Computed values

r2SCAN+rVV10+SOC predicts that C3ClN (space group #11) has an average volume per atom of 16.9 A^3/atom.

SG4 gives Ta3W2Co (space group P4/mmm) a DOS near E_F (about ±0.2 eV) of 0.836 states/eV per atom.

r2SCAN predicts that Co4N (space group #221) (biaxially strained by -3% in the (111) plane) has a wavenumber of the lowest-lying optical phonon at the Brillouin zone centre (negative if imaginary) of 121.9 cm⁻¹.

r2SCAN+D3(BJ) gives TiNb3S8 (space group #160) a magnetization M of 0.25 Bohr magnetons per atom.